Compound; Space group; Case; Method; Result
Ca3BSbO3; P63/mmc, hexagonal; Al incorporated on the B sublattice (AlB), 1 out of 6; PBEsol; ΔE_sub 1.14 eV
ZnAl4O7; C2/c, monoclinic; -; HSE06; "calculated widest gap in the density of states around E_F 5.863 eV; calculated electronic gap between occupied and empty levels 5.863 eV"